PET-OMAD-S (machine-learned potential) predicts that monoclinic ordered CsGeCl1.5Br1.5 [#8] (remark: without LO-TO splitting) has an ω_max(Γ) of 241 cm⁻¹.

PET-MAD-S 1.6+D3(BJ) (machine-learned potential) predicts that In4Se3S [P3m1] (remark: without LO-TO splitting) has an ω_max(Γ) of 274 cm⁻¹.

PET-OMat-S (machine-learned potential) gives trigonal BAlSb2 [#156] (remark: without LO-TO splitting) an ω_max(Γ) of 512 cm⁻¹.

PET-OMat-S (machine-learned potential) gives Cu2AuAl [Fm-3m] (at 2.5 GPa) (remark: without LO-TO splitting) an ω_max(Γ) of 234 cm⁻¹.

SevenNet-l3i5 (machine-learned potential) predicts that RbSbP2 [Fd-3m] (remark: without LO-TO splitting) has an ω_max(Γ) of 335 cm⁻¹.

DFT-r2SCAN predicts that hexagonal YGa2 [#191] (ε_[0001] = -1.5%, uniaxial) (remark: without LO-TO splitting) has an ω_max(Γ) of 277 cm⁻¹.

PET-MAD-S 1.6 (machine-learned potential) predicts that rhombohedral ordered Mg0.5Cd0.5Se0.25Te0.75 [#160] (remark: without LO-TO splitting) has an ω_max(Γ) of 307 cm⁻¹.

DFT-PBE predicts that Sc2GeHfO7 [Cm] (remark: without LO-TO splitting) has an ω_max(Γ) of 931 cm⁻¹.

DFT-PBE predicts that tetragonal KInTe2 [#140] (remark: without LO-TO splitting) has an ω_max(Γ) of 178 cm⁻¹.

DFT-r2SCAN predicts that tetragonal LaRhSi3 [#107] (sheared by +3.6% between the [100] and [001] axes) (remark: without LO-TO splitting) has an ω_max(Γ) of 365 cm⁻¹.

SevenNet-0 (machine-learned potential) predicts that tetragonal ordered PbZr0.5Ti0.5O3 [#107] (remark: without LO-TO splitting) has an ω_max(Γ) of 765 cm⁻¹.

CHGNet 0.3.0 (machine-learned potential) gives Mg3Cd [Pm-3m] (+0.8% uniaxial strain along [001]) (remark: without LO-TO splitting) an ω_max(Γ) of 181 cm⁻¹.

DFT-PBE gives a sheet of GaSe (+0.8% biaxial strain in its plane) (remark: without LO-TO splitting) an ω_max(Γ) of 291 cm⁻¹.

DFT-PBE predicts that wurtzite copper(I) hydride (remark: without LO-TO splitting) has an ω_max(Γ) of 1169 cm⁻¹.

DFT-PBEsol predicts that NaTl-type LiZn [Fd-3m] (remark: without LO-TO splitting) has an ω_max(Γ) of 419 cm⁻¹.

DFT-PBEsol predicts that hexagonal tantalum mononitride [#194] ((0001) biaxial strain, ε = -1.5%) (remark: without LO-TO splitting) has an ω_max(Γ) of 592 cm⁻¹.

rev-vdW-DF2 predicts that hexagonal SnMoS4 [#187] (remark: without LO-TO splitting) has an ω_max(Γ) of 419 cm⁻¹.

PET-OMAD-S (machine-learned potential) gives tetragonal bismuth oxyselenide [#139] (ε_[001] = -3%, uniaxial) (remark: without LO-TO splitting) an ω_max(Γ) of 413 cm⁻¹.

PET-OMat-S (machine-learned potential) gives rhombohedral ordered Sn0.5Ge0.5Se [#166] (ε_[11-20] = +3.6%, uniaxial) (remark: without LO-TO splitting) an ω_max(Γ) of 147 cm⁻¹.

PET-OMat-S (machine-learned potential) predicts that a 2D sheet of HfBiCl (biaxially strained in plane by +3%) (remark: without LO-TO splitting) has an ω_max(Γ) of 247 cm⁻¹.

DFT-PBEsol gives orthorhombic BeCd2HgSe4 [#25] (remark: without LO-TO splitting) an ω_max(Γ) of 472 cm⁻¹.

DFT-PBE predicts that cubic NbWMo2 [#225] (remark: without LO-TO splitting) has an ω_max(Γ) of 243 cm⁻¹.

r2SCAN+D3(BJ)-ATM gives Li3LaBi2 [P-3m1] (-2% biaxial strain in the (0001) plane) (remark: without LO-TO splitting) an ω_max(Γ) of 381 cm⁻¹.

PET-OMat-S (machine-learned potential) predicts that trigonal ordered Mg0.5Cd0.25Zn0.25O [#156] ((11-20) biaxial strain, ε = +2%) (remark: without LO-TO splitting) has an ω_max(Γ) of 592 cm⁻¹.